DFT (r2SCAN) predicts that an O atom (bonded to 3 In and 1 Zn; 3.84 Å from the defect) at an O vacancy (charge 0; the missing O was bonded to 1 In, 1 Ga and 1 Zn; nearest metals Zn at 1.7 Å, In at 1.7 Å, Ga at 2.8 Å, In at 3.1 Å and Ga at 3.3 Å) in reduced-density amorphous InGaZnO₄ (ρ = 5.24 g cm⁻³) (remark: such values missed their lab check; a learned potential made the glass) has a ¹⁷O quadrupole coupling constant (C_Q) of 2.26 MHz and an electric-field-gradient (EFG) asymmetry η of 0.56.